Simulation summary

Within r2SCAN+rVV10, MoSbS4 in #194 is found to have a cell volume per atom of 20.6 Å3/atom.